Simulation summary

reaction Cu(P(CH3)3)(acac)* → Cu(acac)* + P(CH3)3* on Al/Cu-terminated η2-CuAl(001) (axes b < c < a), acac: acetylacetonate
functional: rev-vdW-DF2
remark: this method puts whole depositions too far uphill
ΔE_r (each adsorbed species calculated separately): -0.35 eV

a single Zr adatom on Pd(111)
functional: DFT (PBEsol)
remark: the same calculation in r2SCAN+rVV10 missed its lab check on metal adatoms
adatom adsorption energy, E_ads = E(slab+atom) − E(slab) − E(atom): -8.151 eV

(101)-oriented alpha-cristobalite SiO2 with 4.9 Q3 Si-OH surface sites per nm², band of the skeletal bend at CH bonded to two C and O (mixed with the rock of CH3 bonded to C; skeletal bend at Hf bonded to two Cl and three O; 2 modes per cell) at the reacting site after the step O-HfCl3* + iPrOH → O-HfCl2(OiPr)* + HCl (earlier: HfCl4 binds at O-H and loses Cl as HCl), 1.6 nm² cell
functional: r²SCAN+rVV10
remark: not checked against measurements; the product may have lower forms
IR intensity per cell with the field normal to the surface: 14 km/mol

aqueous SiF3-NHSi(CH3)3 + F⁻ reaction (Si–N cleavage, SiCN cluster model), 3 further explicit waters, etchant at 1 mol/L, an alternative to the lowest path found, associative path
functional: ωB97M-V/SMD//B3LYP-D4
remark: this method missed its lab check; ωB97M-V's Si-N barriers are far below those from measured etch rates
ΔG‡ at 25 °C (maximum rise in G from the reactants or any prior minimum): 56.9 kJ mol⁻¹

O diffusion along the Σ11 (113)[1-10] symmetric tilt grain boundary in fcc Ag
functional: DFT (r2SCAN)
remark: this method missed its lab check
energy change on segregation from the lowest-energy site in bulk Ag (negative if energetically favourable): -0.48 eV

clean Ru(0001) surface, band of the skeletal bend at C bonded to O and W (mixed with the skeletal bend at W bonded to five C and four Ru; the higher in wavenumber of 2 such; 5 modes per cell) at the reacting site before the step W(CO)5* → W(CO)4* + CO* (earlier: W(CO)6 dissociates at its bond to CO), 1.0 nm² cell
functional: r²SCAN+rVV10
remark: such values missed their lab check in r2SCAN+rVV10
intensity-weighted band centre (harmonic): 513 cm⁻¹

β-Si3N4(0001) covered with NH2 (6.0 nm⁻²) and NH (6.0 nm⁻²), band of the N-H stretch of hydrogen-bonded NH2 bonded to Hf and Si (the higher in wavenumber of 2 such; one mode per cell) at the reacting site after the step N-HfCl(NH2)2* + NH3 → N-Hf(NH2)3* + HCl (earlier: HfCl4 binds at N-H and loses Cl as HCl, then NH3 replaces the grafted group's Cl with NH2, releasing HCl (twice)), 1.5 nm² cell
functional: rev-vdW-DF2
remark: the product may have lower forms
average bond length for the stretching mode: 1.033 Å

an extra Br atom in amorphous Ti37Al27C36, in one cell, at the most stable site, with nearby atoms Al 2.54, Ti 2.54, Ti 2.72, Ti 2.75, Al 2.79, Ti 2.93, Ti 3.18 Å away, without zero-point energy
functional: PBEsol on rescaled r²SCAN geometries
remark: not checked against measurements; a most stable site has a host atom moved to another place, and a lower one may have been missed; a learned potential made the glass
energy of solution per solute atom at the most favorable site with respect to gas-phase Br2: -0.64 eV

fluorinated (-111) surface of monoclinic HfO2 with 18.3 F atoms per nm², surface Hf atom (bonded to 4 F and 4 O; 2.2 Å below the adsorbate-free surface's top heavy atom) beside intact adsorbed NH3, coverage 0.76 per nm²
functional: PBEsol ΔSCF on r²SCAN+rVV10 geometries
remark: its lab check passed, but had no case like this; the surface is metastable, as it has a lower form; a bond of the surface opens; less sure for a transition metal in a compound
Hf 4f7/2 binding energy shift relative to the substrate peak: 1.02 eV

Ba- and Nb-codoped o-Hf0.5Zr0.5O2 (Pca2₁), Ba at 6.25% and Nb at 12.5% of the cation sublattice, stress-free, one quasi-random Hf13Zr13Nb4Ba2O64 cell
functional: DFT-LDA
tr(ε^S)/3 (static, relative): 25.8
static dielectric constant along the long a axis at fixed strain: 23.2
ε_22^S (static): 28.4
κ along the polar axis c (static, fixed strain): 25.7

non-crystalline In–Ga–Zn oxide with [In]:[Ga]:[Zn] = 10:1:1, In atom (bonded to 6 O at 2.07 to 2.39 Å), defect-free, quenched sample 7
functional: r²SCAN with semicore states
remark: such values missed their lab check, which had only other elements; a learned potential made the glass
¹¹⁵In NMR quadrupolar coupling parameter C_Q: 283 MHz

HfSiO4 (I41/amd), Cu on Hf's site, charge -1, spin 1, about C2v symmetry, nucleus: Si with 4 O at 1.61 to 1.63 Å, 2.67 Å from the atom with the most spin
functional: r²SCAN on HSE06 geometries
site spin magnetisation (Voronoi-cell integration): -0.003 electrons

diffusion of the Ti self-interstitial along the coincidence interface of C54 TiSi2(001) with Si-terminated 3C-SiC(111), matched at 3:7 surface cells, rotated by 10.7°, SiC strained by 1.6% and 1%, with a the shortest axis and c the longest
functional: DFT (PBEsol)
remark: the same calculation in r2SCAN missed its lab check; an idealized interface
migration energy along [110]: 2.48 eV
migration energy barrier for the in-plane direction perpendicular to [110]: 2.48 eV

aluminum nitride, Hf_Al–Si_Al complex, charge -1, spin 1/2, about Cs symmetry, nucleus: Al with 4 N at 1.88 to 1.90 Å, 5.5 Å from the atom with the most spin, mean of 2 alike
functional: r²SCAN on HSE06 geometries
remark: the isotropic part lacks core polarization
a_iso(²⁷Al): 6.94 MHz
²⁷Al anisotropic hyperfine constant b (A∥ = a + 2b): 0.47 MHz

H interstitial defect in a-In-Ga-Sn-Zn-O (In:Ga:Sn:Zn = 2:1:1:2 at.), charge -1, with H bonded to Zn at 1.66 Å, In at 1.82 Å, and 2.53 Å from the nearest O
functional: DFT (r2SCAN)
remark: a learned potential made the glass; this method's wavenumbers just missed their lab check
harmonic ν_max of H: 1865 cm⁻¹
Bader net charge on hydrogen: -0.45 e

Zr(C2H5)Cl3(ads) → Zr(C2H4)Cl3(ads) + H(ads) on Al-terminated D023-ZrAl3(110)
functional: RPBE//rev-vdW-DF2
remark: the barrier may be too low, as DFT didn't follow the whole path
activation energy from the adsorbed reactant: 0.61 eV